First-principles data

GaN, complex formed by boron substituting for gallium and indium substituting for gallium (B_Ga–In_Ga), charge +1, C1 symmetry, local vibrational mode: the 3rd highest of 9, mostly of atoms other than the defect's B
functional: HSE06 at r2SCAN's lattice
harmonic wavenumber: 824 1/cm

Sc migration along the hcp Ru (10-11)[1-210] symmetric tilt GB
functional: DFT-r2SCAN
remark: this method missed its lab check
Arrhenius activation energy for diffusion along [1-210], including any point-defect formation term: 3.62 eV
Arrhenius activation energy for diffusion along [10-1-2], including any point-defect formation term: 4.47 eV
activation energy in the easiest direction minus the bulk value: -1.19 eV
difference between grain-boundary and bulk activation energies plus segregation energy (lowest-barrier direction): -1.66 eV